DFT results

Q: What does DFT (PBEsol) give for LaMn7O12 (Im-3) (at 8 GPa)?
A: The mean atomic volume is 9.6 Å³ per atom.

Task: estimate the DFT (PBEsol) result for Ag5Ni3 (Amm2).
Answer: average DOS within approximately ±0.2 eV of the Fermi level 0.826 states/eV per atom, spin polarization near the Fermi level -50.56 % and largest local spin magnetic moment μ_spin 0.503 μB